Relaxed structures from a DFT study of a Ga dangling bond (backed by two As and one O) near the interface of Al2O3 on cation-terminated In0.5Ga0.5As(001)

They can include metastable forms and reference structures, such as a clean host or a free molecule. Learned potentials proposed many of the starting structures, and made any amorphous part.

A reaction's end (Al58As48ClGa28H3In28O98), relaxed in HSE06:
264
Lattice="11.849 0 0 0 11.7451 0 0.4268 0.5867 31.418" pbc="T T T"
In 6.514 5.636 0.028
In 0.5 0.102 0.078
Ga 9.086 3.128 0.076
O 7.871 10.581 0.127
Ga 2.669 3.301 0.237
In 11.417 6.608 0.274
In 6.144 0.049 0.462
Ga 2.93 9.161 0.85
Ga 8.968 9.266 0.843
As 4.402 4.724 1.523
As 7.657 1.802 1.657
As 10.267 4.698 1.653
As 1.696 1.665 1.836
As 1.552 7.464 1.822
As 7.538 7.456 1.758
As 10.562 10.764 1.877
As 4.446 10.615 2.016
In 0.059 3.215 3.121
In 5.945 3.258 3.082
Ga 9.039 0.358 3.219
Ga 3.116 6.076 3.182
Ga 8.903 6.063 3.245
In 6.017 8.953 3.297
In 0.098 9.108 3.316
Ga 3.027 0.338 3.399
As 1.702 4.628 4.631
As 7.655 10.533 4.626
As 4.487 1.79 4.721
As 10.332 1.827 4.713
As 7.538 4.619 4.695
As 4.354 7.578 4.733
As 10.322 7.562 4.675
As 1.699 10.538 4.793
In 6.058 0.236 6.133
In 0.117 6.118 6.117
Ga 8.98 9.065 6.131
In 11.908 0.301 6.163
Ga 3.058 3.211 6.156
Ga 8.942 3.215 6.184
In 5.995 6.124 6.17
Ga 3.046 9.069 6.228
As 1.687 1.746 7.626
As 7.608 1.716 7.645
As 4.408 4.662 7.644
As 10.35 4.675 7.612
As 1.668 7.587 7.646
As 7.6 7.617 7.613
As 4.446 10.546 7.634
As 10.332 10.535 7.613
Ga 8.98 0.246 9.099
Ga 3.056 0.268 9.08
In 6.01 3.194 9.104
In 11.931 3.202 9.099
Ga 3.049 6.127 9.097
Ga 8.986 6.148 9.064
In 6.011 9.065 9.111
In 11.911 9.067 9.093
As 7.62 4.691 10.543
As 1.667 10.546 10.536
As 4.414 1.729 10.565
As 10.352 1.714 10.569
As 1.665 4.692 10.564
As 4.43 7.565 10.571
As 10.347 7.573 10.572
As 7.615 10.523 10.571
In 6.047 0.285 12.022
Ga 3.037 3.22 11.994
Ga 8.991 3.225 11.998
Ga 3.013 9.037 11.964
Ga 8.96 9.019 12.02
In 11.946 0.252 12.055
In 6.053 6.134 12.072
In 11.949 6.14 12.086
As 4.406 10.493 13.363
As 1.661 1.806 13.479
As 7.625 1.802 13.473
As 4.42 4.65 13.487
As 10.366 4.636 13.537
As 1.674 7.646 13.547
As 10.325 10.474 13.462
As 7.65 7.574 13.583
Ga 3.08 12.006 14.751
Ga 8.983 12.003 14.846
Ga 3.07 6.13 14.938
In 5.983 9.118 14.91
In 5.968 3.176 14.995
In 11.812 9.007 15.042
In 11.933 3.208 15.084
Ga 9.048 6.071 15.066
As 1.617 10.694 16.213
As 4.498 1.47 16.339
As 7.459 10.761 16.295
As 10.403 1.514 16.442
As 4.514 7.544 16.409
As 7.65 4.518 16.51
As 1.768 4.697 16.469
As 10.418 7.458 16.661
Ga 2.905 9.052 17.436
Ga 8.762 9.112 17.494
Ga 3.066 2.913 17.636
In 6.468 6.424 17.822
Ga 8.821 2.679 17.878
In 0.459 0.475 18.029
O 1.536 7.998 18.167
In 6.058 0.366 18.277
In 0.537 6.182 18.293
O 7.328 8.212 18.348
O 1.604 2.149 18.589
O 7.823 1.456 18.917
O 4.326 3.352 18.947
H 9.697 3.462 18.953
O 2.806 10.027 19.099
O 8.76 10.153 19.122
H 9.369 4.628 19.256
O 3.307 6.016 19.548
O 4.335 0.716 19.607
Cl 9.159 5.925 19.602
Al 1.357 8.934 19.63
Al 7.217 9.311 19.744
O 5.729 10.277 19.666
O 0.692 4.65 19.778
Al 4.54 4.856 19.801
O 6.002 5.874 19.786
O 11.517 9.36 19.842
O 11.657 11.789 19.937
Al 1.158 2.985 20.079
Al 10.205 10.65 20.125
Al 4.035 10.802 20.149
O 11.968 7.053 20.526
Al 4.398 2.268 20.577
Al 8.035 1.485 20.745
O 11.482 2.519 20.835
O 6.304 2.23 20.888
Al 3.115 6.831 21.031
O 2.364 8.373 20.974
O 9.595 0.498 21.11
O 2.611 2.962 21.089
O 7.216 8.227 21.183
Al 0.502 5.551 21.269
O 4.77 4.034 21.378
Al 6.219 6.725 21.356
Al 11.057 8.378 21.36
O 9.624 9.56 21.418
O 8.607 3.108 21.482
Al 11.448 0.855 21.622
O 3.23 10.665 21.816
Al 6.736 3.702 21.902
O 7.371 11.949 21.921
Al 10.328 3.309 21.964
O 2.157 5.675 22.032
O 4.58 6.934 22
O 4.337 1.243 22.177
O 11.003 4.935 22.247
O 6.954 5.448 22.348
O 1.272 0.947 22.389
Al 3.098 4.092 22.45
O 9.95 7.423 22.482
Al 8.527 8.565 22.485
O 0.394 9.097 22.523
Al 2.21 9.288 22.489
Al 6.017 1.11 22.611
Al 9.014 11.499 22.799
Al 2.906 12.153 22.816
O 10.898 11.457 23.018
O 11.035 2.349 23.272
O 6.569 2.707 23.349
Al 10.316 6.056 23.501
O 1.637 3.756 23.62
O 2.922 8.12 23.645
O 4.19 4.764 23.705
O 8.574 9.972 23.659
Al 1.056 2.077 23.794
Al 3.836 6.571 23.808
O 7.636 7.694 23.821
Al 11.849 10.252 23.821
O 8.878 1.163 23.952
Al 7.313 5.992 24.032
O 1.829 10.347 24.087
O 8.986 5.187 24.236
O 6.204 0.476 24.377
O 2.825 1.306 24.362
O 11.788 6.377 24.45
Al 7.375 1.783 24.589
Al 1.215 5.12 24.73
O 5.304 6.82 24.745
Al 10.335 1.695 24.917
Al 8.203 8.95 25.087
Al 2.432 8.99 25.105
O 12.114 1.461 25.238
Al 5.067 4.682 25.249
O 6.83 4.801 25.241
O 11.057 9.572 25.235
O 2.66 5.951 25.256
O 6.382 9.559 25.397
O 9.505 7.575 25.545
Al 8.562 4.156 25.717
Al 11.434 7.785 25.708
O 10.264 3.373 25.802
Al 3.725 1.486 25.885
Al 5.423 8.173 25.898
Al 6.113 11.244 25.86
O 7.868 2.529 26.046
O 4.649 3.053 25.971
O 1.275 8.326 26.22
O 3.756 8.77 26.224
O 9.776 0.514 26.291
O 1.058 4.321 26.313
O 4.613 11.835 26.543
O 8.623 9.71 26.681
Al 10.314 10.519 26.693
Al 0.771 1.06 26.84
O 4.551 5.378 26.91
Al 2.643 5.119 27.019
O 2.423 1.5 27.123
Al 11.45 3.674 27.099
O 11.161 6.585 27.056
Al 9.399 6.669 27.052
O 6.591 7.488 27.088
O 12.124 11.189 27.063
O 6.981 12.066 27.216
O 8.731 5.069 27.254
Al 8.485 1.309 27.38
Al 2.63 8.104 27.599
Al 4.871 3.684 27.737
O 11.583 2.076 27.878
O 1.944 6.465 27.985
Al 7.656 8.856 28.024
Al 5.615 6.351 28.132
O 3.121 3.824 28.208
O 10.85 9.465 28.205
Al 12.133 6.216 28.447
O 4.189 7.574 28.412
O 6.088 9.717 28.445
Al 5.443 12.137 28.355
O 4.932 2.115 28.474
O 8.753 2.697 28.525
O 6.269 4.64 28.482
O 8.884 7.483 28.461
Al 0.399 10.414 28.607
Al 8.008 4.249 28.721
O 11.774 4.505 28.69
O 1.993 9.538 28.684
Al 3.104 1.968 28.757
O 9.264 12.091 28.846
O 3.741 11.916 29.141
Al 10.636 1.376 29.243
Al 10.013 8.488 29.45
Al 5.221 8.576 29.427
O 8.472 9.531 29.495
O 11.466 7.199 29.679
O 11.799 11.757 29.728
O 6.196 7.122 29.758
Al 3.057 10.487 29.756
Al 8.089 11.179 29.781
O 6.534 12.045 29.838
O 1.737 2.13 29.916
Al 0.653 3.534 30.02
O 8.317 4.762 30.443
O 10.9 2.675 30.556
O 4.204 9.389 30.579
H 4.142 3.241 30.686
O 1.499 4.636 31.076
O 10.445 8.792 31.181
O 2.173 10.785 31.244

A reaction's end (Al58As48ClGa28H3In28O98), relaxed in HSE06:
264
Lattice="11.849 0 0 0 11.7451 0 0.4268 0.5867 31.418" pbc="T T T"
In 6.519 5.626 0.035
In 0.481 0.114 0.064
Ga 9.094 3.133 0.088
O 7.863 10.584 0.118
Ga 2.66 3.304 0.234
In 11.425 6.605 0.275
In 6.142 0.055 0.455
Ga 2.92 9.177 0.85
Ga 8.964 9.27 0.831
As 4.394 4.727 1.522
As 7.65 1.807 1.657
As 10.265 4.707 1.66
As 1.681 1.669 1.83
As 1.548 7.475 1.822
As 7.533 7.461 1.753
As 10.55 10.772 1.871
As 4.441 10.627 2.013
In 0.051 3.217 3.123
In 5.934 3.26 3.079
Ga 9.028 0.362 3.216
Ga 3.109 6.083 3.18
Ga 8.893 6.071 3.243
In 6.006 8.957 3.289
In 0.084 9.117 3.307
Ga 3.014 0.345 3.392
As 1.69 4.636 4.628
As 7.641 10.538 4.621
As 4.471 1.797 4.716
As 10.319 1.832 4.712
As 7.524 4.625 4.69
As 4.342 7.585 4.731
As 10.308 7.574 4.669
As 1.684 10.544 4.786
In 6.04 0.24 6.124
In 0.1 6.126 6.106
Ga 8.964 9.071 6.126
In 11.893 0.305 6.159
Ga 3.043 3.217 6.151
Ga 8.926 3.222 6.178
In 5.98 6.128 6.166
Ga 3.027 9.074 6.221
As 7.586 1.723 7.636
As 1.67 1.754 7.62
As 4.391 4.667 7.64
As 10.329 4.689 7.603
As 1.646 7.591 7.64
As 7.583 7.624 7.607
As 10.315 10.541 7.609
As 4.424 10.554 7.624
Ga 3.036 0.274 9.074
Ga 8.958 0.254 9.086
In 5.988 3.195 9.1
In 11.913 3.22 9.082
Ga 3.025 6.13 9.089
Ga 8.962 6.154 9.061
In 5.987 9.071 9.096
In 11.888 9.068 9.089
As 10.325 1.739 10.543
As 7.588 4.701 10.539
As 1.646 10.549 10.525
As 4.394 1.73 10.566
As 1.649 4.692 10.563
As 4.402 7.574 10.553
As 10.322 7.575 10.572
As 7.585 10.532 10.554
In 6.023 0.283 12.023
In 11.923 0.281 12.013
Ga 3.014 3.214 12.001
Ga 8.965 3.237 11.986
Ga 2.994 9.042 11.956
Ga 8.916 9.023 12.002
In 6.003 6.136 12.06
In 11.934 6.143 12.081
As 4.385 10.491 13.368
As 10.276 10.525 13.397
As 1.641 1.786 13.479
As 7.6 1.814 13.467
As 10.35 4.631 13.527
As 4.378 4.66 13.498
As 1.66 7.655 13.537
As 7.587 7.586 13.565
Ga 3.062 11.993 14.77
Ga 8.949 12.006 14.837
In 5.926 9.108 14.941
In 11.786 9.087 14.941
In 5.939 3.181 14.985
Ga 3.019 6.126 14.969
Ga 9.042 6.121 15.004
In 11.918 3.193 15.074
As 1.62 10.647 16.224
As 4.471 1.489 16.347
As 7.416 10.773 16.297
As 10.444 1.442 16.448
As 4.47 7.521 16.449
As 7.646 4.538 16.492
As 1.692 4.7 16.495
As 10.383 7.568 16.517
Ga 2.791 8.944 17.519
Ga 8.741 9.134 17.49
Ga 8.673 2.552 17.662
Ga 3.05 2.946 17.65
In 6.462 6.426 17.845
In 0.567 0.397 18.104
In 12.061 6.111 18.225
O 1.436 7.849 18.216
In 5.997 12.082 18.29
O 7.331 8.207 18.354
O 1.608 2.156 18.612
O 7.812 1.467 18.894
H 9.994 2.98 19.02
O 4.341 3.338 18.958
H 9.728 3.717 19
O 2.724 9.953 19.117
O 8.74 10.16 19.139
Cl 9.683 5.796 19.201
O 4.291 0.682 19.616
O 3.492 6.064 19.551
Al 1.22 8.672 19.743
Al 7.203 9.31 19.747
O 5.691 10.249 19.655
O 0.804 4.712 19.796
Al 4.637 4.833 19.813
O 6.148 5.799 19.817
O 11.432 9.341 19.851
O 11.667 11.782 19.971
Al 1.192 3.028 20.095
Al 3.97 10.748 20.133
Al 10.19 10.67 20.134
Al 4.399 2.246 20.585
O 12.074 7.172 20.637
Al 8.046 1.486 20.741
O 11.496 2.551 20.806
O 6.317 2.205 20.875
Al 3.225 6.836 21.038
O 2.442 8.36 21.006
O 9.607 0.531 21.098
O 2.643 2.966 21.107
O 7.236 8.234 21.188
Al 0.577 5.61 21.274
O 8.624 3.123 21.447
O 4.818 4.021 21.393
Al 6.282 6.711 21.372
Al 11.015 8.435 21.416
O 9.596 9.652 21.493
Al 11.451 0.889 21.636
O 3.224 10.673 21.825
Al 10.348 3.357 21.936
Al 6.757 3.695 21.888
O 7.386 11.929 21.903
O 2.239 5.693 22.034
O 4.661 6.945 22.038
O 4.356 1.24 22.183
O 11.049 4.98 22.224
O 1.282 0.968 22.389
O 7.012 5.433 22.358
Al 3.137 4.099 22.463
O 9.926 7.449 22.485
Al 8.5 8.592 22.515
O 0.404 9.146 22.525
Al 2.228 9.292 22.498
Al 6.037 1.094 22.603
Al 9.029 11.472 22.785
Al 2.914 12.163 22.817
O 10.907 11.486 23.039
O 11.046 2.369 23.239
O 6.598 2.695 23.331
Al 10.345 6.075 23.485
O 1.648 3.781 23.615
O 4.217 4.774 23.715
O 2.939 8.133 23.666
O 8.553 9.981 23.702
Al 1.077 2.1 23.79
Al 3.847 6.579 23.817
O 7.622 7.691 23.835
Al 11.873 10.29 23.839
O 8.888 1.161 23.931
Al 7.375 5.976 24.028
O 1.848 10.366 24.106
O 9.034 5.186 24.232
O 6.22 0.471 24.37
O 2.837 1.337 24.355
O 11.807 6.403 24.443
Al 7.392 1.777 24.581
Al 1.225 5.135 24.736
O 5.286 6.808 24.801
Al 10.346 1.686 24.887
Al 8.192 8.947 25.114
Al 2.445 9.007 25.121
O 12.123 1.462 25.22
O 6.864 4.811 25.243
O 11.066 9.581 25.234
Al 5.093 4.734 25.264
O 2.672 5.952 25.268
O 6.376 9.556 25.419
O 9.505 7.581 25.552
Al 8.589 4.149 25.714
Al 11.444 7.8 25.712
O 10.278 3.363 25.785
Al 3.735 1.516 25.88
Al 5.419 8.172 25.931
Al 6.112 11.248 25.855
O 7.879 2.526 26.043
O 4.665 3.082 25.973
O 1.283 8.335 26.228
O 3.76 8.792 26.25
O 9.783 0.512 26.274
O 1.06 4.33 26.314
O 4.616 11.857 26.534
O 8.627 9.709 26.7
Al 10.316 10.521 26.696
Al 0.773 1.069 26.83
O 4.564 5.391 26.939
Al 2.652 5.127 27.024
O 2.425 1.517 27.113
Al 11.451 3.679 27.092
O 11.173 6.593 27.053
Al 9.411 6.669 27.055
O 6.604 7.49 27.109
O 12.128 11.198 27.062
O 6.98 12.069 27.21
O 8.764 5.057 27.255
Al 8.494 1.298 27.363
Al 2.632 8.115 27.612
Al 4.881 3.694 27.739
O 11.585 2.083 27.869
O 1.952 6.471 27.992
Al 7.667 8.847 28.042
O 3.127 3.831 28.21
Al 5.628 6.352 28.152
O 10.858 9.467 28.207
Al 5.443 12.152 28.349
Al 12.14 6.22 28.446
O 4.197 7.584 28.422
O 4.935 2.126 28.475
O 8.805 2.687 28.521
O 6.297 4.635 28.482
O 8.897 7.475 28.471
O 6.108 9.718 28.471
Al 0.396 10.432 28.611
Al 8.035 4.238 28.719
O 11.772 4.51 28.685
O 1.99 9.55 28.692
Al 3.104 1.979 28.751
O 9.257 12.076 28.827
O 3.742 11.924 29.132
Al 10.601 1.406 29.224
Al 5.225 8.581 29.443
Al 10.027 8.487 29.454
O 8.485 9.522 29.511
O 11.474 7.199 29.681
O 11.779 11.778 29.721
O 6.196 7.12 29.775
Al 3.058 10.499 29.756
Al 8.08 11.171 29.77
O 6.534 12.058 29.831
O 1.739 2.14 29.912
Al 0.65 3.539 30.014
O 8.327 4.754 30.443
O 10.898 2.684 30.557
O 4.201 9.401 30.585
H 4.14 3.248 30.689
O 1.492 4.645 31.071
O 10.456 8.792 31.186
O 2.168 10.803 31.24
